Computed values

crystal  symmetry  case  functional  remark  result
4H-SiC  P63mc  S on C's site next to interstitial C, 4H polytype, charge +1, spin 1/2, on the hexagonal site of C, about C1 symmetry  r2SCAN on HSE06 geometries  -  net spin on all the C atoms 0.81 electrons; net spin on all the S atoms 0.02 electrons; net spin on all the Si atoms 0.17 electrons
monoclinic ZrO2  -  Si_Zr–C_O complex, S = 1/2 center of charge +3 and roughly C1 symmetry, on the O site coordinated by 3 Zr at 2.09 Å on average  r2SCAN on HSE06 geometries  -  net spin on all the C atoms 0.54 electrons; net spin on all the O atoms 0.29 electrons; net spin on all the Si atoms 0.02 electrons; net spin on all the Zr atoms 0.14 electrons
C  Fd-3m  S_C–Mg_C complex, q = -1, S = 1/2, approximate Cs symmetry  r2SCAN on HSE06 geometries  this charge is never the stable one; probably depends on the cell's size  net spin on all the C atoms 0.78 electrons; net spin on all the Mg atoms 0.00 electrons; net spin on all the S atoms 0.21 electrons
bixbyite In2O3  -  C_O center, defect charge +3, electron spin 1/2, point symmetry ~C1  HSE  this charge is never the stable one  net spin on all the C atoms 0.07 electrons; net spin on all the In atoms 0.51 electrons; net spin on all the O atoms 0.42 electrons
HfO2  Pca21  C on O's site next to La on Hf's site, charge 0, spin 1/2, on the O site with 4 Hf at a mean 2.18 Å, about C1 symmetry  PBEsol on HSE06 geometries  the electron may be partly the host's own  net spin on all the C atoms 0.54 electrons; net spin on all the Hf atoms 0.12 electrons; net spin on all the La atoms 0.02 electrons; net spin on all the O atoms 0.32 electrons